DFT results

We ran LAK on r2SCAN geometries on an O atom (bonded to 1 In and 3 Zn; 3.10 Å from the defect) at interstitial H (charge +1; as a hydroxyl; nearest metals Ga at 2.3 Å, Ga at 2.7 Å, Zn at 2.7 Å, In at 2.8 Å and Zn at 3.0 Å) in InGaZnO$_4$ (amorphous, quench rate = 270 K/ps) (remark: such values missed their lab check; a learned potential made the glass) and found that its oxygen-17 quadrupolar coupling C_Q is 3.27 MHz.